DFT results

Compound, System, Method, Remark, r(Si_attacked–Cl_molecule) [angstrom]
Si46N32C26H28 model of a-SiCN:H at 21 at% H, "reaction Si-H + HCl → Si-Cl + H2 of one molecule with one Si-H bond, at one 1.49 Å bond picked as typical, with the attacked Si bonded to 1 H, 1 N and 2 C, and the leaving H to 1 Si, in the product", r2SCAN+rVV10, the glass is a bond-switching model; other bonds change too, 2.11